First-principles data

ScZr2Ru4Ga (space group #166) by DFT-r2SCAN → L* 74, a* -4, CIELAB yellow-blue coordinate b* -2, chroma C* 4
ZrRhPdGa (space group #216) by DFT-r2SCAN → L* 69, a* -1, CIELAB yellow-blue coordinate b* -4, chroma C* 4